DFT results

Calculations on MnTcO4F (C2/m, No. 12) with r2SCAN+U yield a magnetic moment per atom of 0.00 μ_B/atom.
With r2SCAN+U, we obtain for Na2SrPuF8 (I-4m2, No. 119) a magnetic moment per atom of 0.33 μ_B/atom.
With r²SCAN, we obtain for Ti2FeIr9 (P4/mmm, No. 123) a magnetic moment per atom of 0.26 μ_B/atom.
With r²SCAN, we obtain for Ba2EuIrO6 (C2/m, No. 12) a magnetic moment per atom of 0.40 μ_B/atom.
Calculations on Gd(SeO4)Cl (C2/m, No. 12) with r²SCAN yield a magnetic moment per atom of 1.00 μ_B/atom.
With r²SCAN, we obtain for Y5Ir2Bi (I4/mcm, No. 140) a magnetic moment per atom of 0.05 μ_B/atom.
Calculations on VCrC (P21/c) with r²SCAN yield a magnetic moment per atom of 0.00 μ_B/atom.
With r²SCAN, we obtain for BaRuO4 (P21/c, No. 14) a magnetic moment per atom of 0.00 μ_B/atom.
With r²SCAN, we obtain for TiCrFeGa (F-43m, No. 216) a magnetic moment per atom of 0.75 μ_B/atom.
Calculations on Co3RhSe8 (C2/m, No. 12) with r2SCAN+rVV10 yield a magnetic moment per atom of 0.00 μ_B/atom.
Calculations on Cs2RbPa3S8 (P1, No. 1) with r2SCAN+rVV10 yield a magnetic moment per atom of 0.14 μ_B/atom.
Calculations on ZnOs2O6 (P42/mnm, No. 136) with r²SCAN yield a magnetic moment per atom of 0.00 μ_B/atom.
With r2SCAN+U, we obtain for Na5NiO2(CO3) (Pmm2, No. 25) a magnetic moment per atom of 0.00 μ_B/atom.
With r2SCAN+U, we obtain for Na2NiVF7 (Imma, No. 74) a magnetic moment per atom of 0.00 μ_B/atom.
With r²SCAN, we obtain for Sc2N (R-3m, No. 166) a magnetic moment per atom of 0.04 μ_B/atom.
Calculations on IrPtAl2 (P4/mmm, No. 123) with r²SCAN yield a magnetic moment per atom of 0.00 μ_B/atom.